Calculated properties

Si(111)–TiSi2 interface, with interfacial Cl by r2SCAN meta-GGA -> interfacial energy 1.13 J/m^2
ZrMo2 on ZnS(001) by r2SCAN meta-GGA -> interfacial energy 0.07 J/m^2
Ge(111)–PdBi2 interface by r2SCAN meta-GGA -> interfacial energy 0.52 J/m^2
InAlP2(001)–Zr2Cu interface by r2SCAN meta-GGA -> interfacial energy -1.10 J/m^2
AlSb(001)–Sr interface by r2SCAN meta-GGA -> interfacial energy -3.04 J/m^2
La2Ni3 on InGaP2(001) by r2SCAN meta-GGA -> interfacial energy -2.22 J/m^2
ZnO(10-10)–LaSn3 interface by r2SCAN meta-GGA -> interfacial energy -0.87 J/m^2
PtSi on Si(001), with segregated H by r2SCAN meta-GGA -> interfacial energy 0.81 J/m^2
Ga2AsSb(001)–NbAl3 interface by r2SCAN meta-GGA -> interfacial energy 1.29 J/m^2
β-Ga2O3(001)–PtIn2 interface by r2SCAN meta-GGA -> interfacial energy 1.39 J/m^2
SiGe(110)–ScRe2 interface by r2SCAN meta-GGA -> interfacial energy 0.31 J/m^2
β-Ga2O3(001)–Zn interface by r2SCAN meta-GGA -> interfacial energy 1.21 J/m^2
Si(100)–Ni3Si interface, with interfacial Er by r2SCAN meta-GGA -> interfacial energy 0.21 J/m^2
Si(110)–GdSi2 interface, with interfacial Se by r2SCAN meta-GGA -> interfacial energy 0.17 J/m^2
AlN(10-10)–Au3In interface by r2SCAN meta-GGA -> interfacial energy 1.67 J/m^2
Hf3Si2 on Ga2AsSb(110) by r2SCAN meta-GGA -> interfacial energy 0.73 J/m^2
Si(111)–C49-TiSi2 interface, with interfacial Y by r2SCAN meta-GGA -> interfacial energy 0.91 J/m^2
AlN(0001)–CuSe2 interface by r2SCAN meta-GGA -> interfacial energy 1.58 J/m^2
TiGe2 on Ge(001) by r2SCAN meta-GGA -> interfacial energy 1.20 J/m^2
Si(111)–WSi2 interface, with interfacial Se by r2SCAN meta-GGA -> interfacial energy 1.58 J/m^2
NiSb2 on β-Ga2O3(100) by r2SCAN meta-GGA -> interfacial energy 1.16 J/m^2
diamond(111)–Hf2Cu interface by r2SCAN meta-GGA -> interfacial energy 2.07 J/m^2
Si(100)–PdSi interface, with interfacial Ir by r2SCAN meta-GGA -> interfacial energy 0.67 J/m^2
ZrRh3 on InP(001) by r2SCAN meta-GGA -> interfacial energy -0.33 J/m^2
InP(100)–Pd2Ga interface by r2SCAN meta-GGA -> interfacial energy 0.75 J/m^2
In2AsP(001)–Ru2Si interface by r2SCAN meta-GGA -> interfacial energy 1.10 J/m^2
InAs(110)–Ti3Au interface by r2SCAN meta-GGA -> interfacial energy 0.00 J/m^2
HfNi2Ga on ZnO(000-1) by r2SCAN meta-GGA -> interfacial energy -2.23 J/m^2
AuSb2 on InAlAs2(001) by r2SCAN meta-GGA -> interfacial energy 0.57 J/m^2
ZrVSi on SiGe(001) by r2SCAN meta-GGA -> interfacial energy 0.70 J/m^2
α-Ga2O3(0001)–ScGa2 interface by r2SCAN meta-GGA -> interfacial energy -1.84 J/m^2
CdSe(0001)–YPt2 interface by r2SCAN meta-GGA -> interfacial energy -0.02 J/m^2